DFT results

clean AlN(10-10) slab, C atom (bonded to O, and to Al of the surface) of intact adsorbed CO, coverage 1.08 per nm² by r2SCAN on r2SCAN+rVV10 geometries (remark: less sure, as electrons probably drifted into a level that the hole pulls down) -> net Bader charge of the core-ionized carbon atom, core-hole charge included 0.47 e, increase in the adsorbate's Bader electron population with the core hole (an overestimate of the charge transfer) 0.75
(0001) face of ruthenium with 25% of its hcp hollows filled by oxygen in a 2×2 superstructure, C atom (bonded to F and 2 C, and to Ru of the surface; one of 2 alike) of intact adsorbed hexafluorobutadiene, coverage 0.99 per nm² by r2SCAN on r2SCAN+rVV10 geometries (remark: at best metastable, as a reacted form is lower; a bond of the surface opens) -> initial-state Bader charge of C (no core hole) 0.51 e, net Bader charge of the core-ionized carbon atom, core-hole charge included -0.41 e, increase in the adsorbate's Bader electron population with the core hole (an overestimate of the charge transfer) 0.86, range of initial-state C 1s core-level shifts among like atoms (max − min) 0.22 eV
bare diamond(100), with symmetric dimers (2×1), surface C atom (bonded to 3 C; level with the surface's top heavy atom; one of 16 alike) by r2SCAN on r2SCAN+rVV10 geometries (remark: less sure, as electrons probably drifted into a level that the hole pulls down) -> net Bader charge of the core-ionized carbon atom, core-hole charge included -1.04 e
bare TiN(100), C atom (bonded to 3 H and C) of intact adsorbed BuOH, coverage 0.86 per nm² by r2SCAN on r2SCAN+rVV10 geometries -> initial-state Bader charge of C (no core hole) 0.07 e
adsorbate-free Mo(110), C atom (in CO; bonded to O, and to 3 Mo of the surface) of reacted COS (split into CO (on Mo) and S (on Mo)), coverage 0.89 per nm² by r2SCAN on r2SCAN+rVV10 geometries (remark: other products may be lower) -> initial-state Bader charge of C (no core hole) 0.19 e, net Bader charge of the core-ionized carbon atom, core-hole charge included -0.42 e, increase in the adsorbate's Bader electron population with the core hole (an overestimate of the charge transfer) 1.11
amorphous InGaZnO4 with 6.9 OH groups/nm², C atom (bonded to 3 H and Al; C-Al 2.00 Å; one of 2 alike) of intact adsorbed AlMe3, coverage 0.86 per nm² by r2SCAN on r2SCAN+rVV10 geometries (remark: one small patch, and a learned potential made the glass; the surface is metastable, as it has a lower form; at best metastable, as a reacted form is lower) -> initial-state Bader charge of C (no core hole) -0.66 e, net Bader charge of the core-ionized carbon atom, core-hole charge included -1.31 e, increase in the adsorbate's Bader electron population with the core hole (an overestimate of the charge transfer) 0.10
adsorbate-free Rh(111), C atom (bonded to 3 H and Si; one of 3 alike) of intact adsorbed SiMe3(NMe2), coverage 1.01 per nm² by r2SCAN on r2SCAN+rVV10 geometries -> initial-state Bader charge of C (no core hole) -0.79 e, net Bader charge of the core-ionized carbon atom, core-hole charge included -1.45 e, increase in the adsorbate's Bader electron population with the core hole (an overestimate of the charge transfer) 0.39, range of initial-state C 1s core-level shifts among like atoms (max − min) 0.07 eV
dried amorphous SiO2, with strained, exposed Si and 1.4 free OH per nm², C atom (in C2H4O; bonded to 3 H and C) of reacted MeCHO (inserted into a surface Si-O bond), coverage 0.69 per nm² by r2SCAN on r2SCAN+rVV10 geometries (remark: one small patch, and a learned potential made the glass; the surface is metastable, as it has a lower form; other products may be lower) -> initial-state Bader charge of C (no core hole) -0.05 e, net Bader charge of the core-ionized carbon atom, core-hole charge included -1.09 e, increase in the adsorbate's Bader electron population with the core hole (an overestimate of the charge transfer) 0.16
clean NiAl(110) slab, C atom (bonded to 2 H, N and C) of intact adsorbed HNEtMe, coverage 1.08 per nm² by r2SCAN on r2SCAN+rVV10 geometries -> initial-state Bader charge of C (no core hole) 0.32 e
(0001) face of beta-Si3N4 bearing 6.0 NH2 and 6.0 NH species per square nanometre, C atom (in C6H16HfN2; bonded to 3 H and C; one of 2 alike) of the adsorbed product of the step N-H* + N-Hf(NEtMe)3* → (N)2Hf(NEtMe)2* + HNEtMe (earlier: Hf(NEtMe)4 binds at N-H and loses NEtMe as HNEtMe), coverage 0.67 per nm² by r2SCAN on r2SCAN+rVV10 geometries (remark: the product may have lower forms) -> initial-state Bader charge of C (no core hole) 0.01 e, net Bader charge of the core-ionized carbon atom, core-hole charge included -1.10 e, increase in the adsorbate's Bader electron population with the core hole (an overestimate of the charge transfer) 0.10, range of initial-state C 1s core-level shifts among like atoms (max − min) 0.12 eV
TaC–monoclinic HfO2–TaC junction with all three layers (001)-oriented, C atom (bonded to 1 Hf at 2.23 Å and 5 Ta at 2.23 to 2.41 Å; in the electrode's outer plane) in a stack by r2SCAN (remark: one small model of the interface) -> ground-state atoms-in-molecules (AIM) charge on C -2.02 e
hydroxylated monoclinic HfO2(-111) surface (2.3 terminal OH/nm², 2.3 bridging OH/nm²), C atom (in C12H30HfN3; bonded to 2 H, N and C; one of 5 alike) of the adsorbed product of the step O-H* + Hf(NEt2)4 → O-Hf(NEt2)3* + HNEt2, coverage 0.76 per nm² by r2SCAN on r2SCAN+rVV10 geometries (remark: the product may have lower forms) -> initial-state Bader charge of C (no core hole) 0.42 e, net Bader charge of the core-ionized carbon atom, core-hole charge included -0.74 e, increase in the adsorbate's Bader electron population with the core hole (an overestimate of the charge transfer) 0.13, range of initial-state C 1s core-level shifts among like atoms (max − min) 0.36 eV
adsorbate-free W(110), C atom (bonded to H, C and S, and to W of the surface; one of 2 alike) of intact adsorbed thiophene, coverage 0.88 per nm² by r2SCAN on r2SCAN+rVV10 geometries (remark: at best metastable, as a reacted form is lower) -> initial-state Bader charge of C (no core hole) -0.39 e, net Bader charge of the core-ionized carbon atom, core-hole charge included -1.18 e, increase in the adsorbate's Bader electron population with the core hole (an overestimate of the charge transfer) 0.85
tetragonal Al2 Cu1 (space group I4/mcm), interstitial-interstitial C–N complex, θ phase structure, 96-site supercell, 2.78 Å apart, sharing 2 host neighbours, C beside 4 Al, N beside 4 Al by r2SCAN (remark: leaves out electrons at density maxima between the atoms) -> partial charge on carbon from Bader analysis -2.52 e, partial charge on nitrogen from Bader analysis -2.38 e
4H-SiC (space group P63mc), vacancy–As defect pair (Va_{C}–As_{Si}), 4H polytype, charge +1, on the C site with 4 Si at 1.88 to 1.90 Å and the Si site with 4 C at 1.89 to 1.90 Å, atom: C with 3 Si at 1.86 to 1.88 Å and 1 As at 1.97 Å, 2.0 Å from the defect by r2SCAN (remark: the vacancy's electrons may be shared out unevenly) -> ground-state partial charge on carbon from Bader analysis -2.30 e, C Bader charge variation ΔQ with respect to the perfect lattice 0.43 e
gaseous (3-aminopropyl)triethoxysilane (APTES), C atom (bonded to 3 H and C; one of 3 alike), isolated molecule by r2SCAN on r2SCAN+rVV10 geometries -> initial-state Bader charge of C (no core hole) 0.03 e, net Bader charge of the core-ionized carbon atom, core-hole charge included -1.10 e, range of initial-state C 1s core-level shifts among like atoms (max − min) 0.29 eV
hydroxylated (-111) surface of monoclinic ZrO2 with 4.5 bridging OH groups per nm², C atom (bonded to 2 H, C and S) of intact adsorbed EtSH, coverage 0.75 per nm² by r2SCAN on r2SCAN+rVV10 geometries (remark: at best metastable, as a reacted form is lower) -> initial-state Bader charge of C (no core hole) -0.04 e, net Bader charge of the core-ionized carbon atom, core-hole charge included -1.08 e, increase in the adsorbate's Bader electron population with the core hole (an overestimate of the charge transfer) 0.14
clean NiSi(010) (Pnma setting, b the shortest axis), C atom (bonded to H, 2 C and Mg; one of 5 alike) of intact adsorbed MgCp2, coverage 0.89 per nm² by r2SCAN on r2SCAN+rVV10 geometries (remark: the thin slab distorts; the surface is metastable, as it has a lower form; partly dissociated, with a bond stretched by over 18%; at best metastable, as a reacted form is lower; a charge-transfer final state, so the main line may lie higher) -> net Bader charge of the core-ionized carbon atom, core-hole charge included -1.30 e, increase in the adsorbate's Bader electron population with the core hole (an overestimate of the charge transfer) 0.50
Si(100)-(2×1), with one OH and one H on each dimer, and every OH on the same side of the row, C atom (in a molecule with no bond to the surface; bonded to 2 H, O and C) of intact adsorbed EtOH, coverage 0.85 per nm² by r2SCAN on r2SCAN+rVV10 geometries -> initial-state Bader charge of C (no core hole) 0.53 e, net Bader charge of the core-ionized carbon atom, core-hole charge included -0.59 e, increase in the adsorbate's Bader electron population with the core hole (an overestimate of the charge transfer) 0.08
bare hexagonal La2O3(0001), C atom (in C3H9Si; bonded to 3 H and Si; one of 2 alike) of the adsorbed product of the step SiMe3(NMe2) → SiMe3* + NMe2*, coverage 0.83 per nm² by r2SCAN on r2SCAN+rVV10 geometries (remark: the product may have lower forms) -> initial-state Bader charge of C (no core hole) -0.77 e, range of initial-state C 1s core-level shifts among like atoms (max − min) 0.15 eV
clean (0001)-oriented α-Al2O3 surface, C atom (bonded to 2 H, O and C; one of 4 alike) of intact adsorbed Si(OEt)4, coverage 0.73 per nm² by r2SCAN on r2SCAN+rVV10 geometries -> initial-state Bader charge of C (no core hole) 0.54 e, net Bader charge of the core-ionized carbon atom, core-hole charge included -0.58 e, increase in the adsorbate's Bader electron population with the core hole (an overestimate of the charge transfer) 0.09, range of initial-state C 1s core-level shifts among like atoms (max − min) 0.45 eV
clean RuAl(110) slab, C atom (bonded to H and 2 C, and to Ru of the surface; one of 2 alike) of intact adsorbed pyrrole, coverage 1.00 per nm² by r2SCAN on r2SCAN+rVV10 geometries -> initial-state Bader charge of C (no core hole) -0.15 e, net Bader charge of the core-ionized carbon atom, core-hole charge included -1.18 e, increase in the adsorbate's Bader electron population with the core hole (an overestimate of the charge transfer) 0.83
gaseous tetrakis(diethylamido)hafnium (Hf(NEt2)4), C atom (bonded to 2 H, N and C; one of 8 alike), isolated molecule by r2SCAN on r2SCAN+rVV10 geometries -> initial-state Bader charge of C (no core hole) 0.43 e, net Bader charge of the core-ionized carbon atom, core-hole charge included -0.71 e, range of initial-state C 1s core-level shifts among like atoms (max − min) 0.33 eV
bare (100)-oriented germanium surface with asymmetric dimers in a primitive (2×2) pattern, C atom (in C6H18HfN3; bonded to 3 H and N; one of 6 alike) of the adsorbed product of the step Hf(NMe2)4 → Hf(NMe2)3* + NMe2*, coverage 0.78 per nm² by r2SCAN on r2SCAN+rVV10 geometries (remark: the product may have lower forms) -> initial-state Bader charge of C (no core hole) 0.38 e, net Bader charge of the core-ionized carbon atom, core-hole charge included -0.75 e, increase in the adsorbate's Bader electron population with the core hole (an overestimate of the charge transfer) 0.18, range of initial-state C 1s core-level shifts among like atoms (max − min) 0.35 eV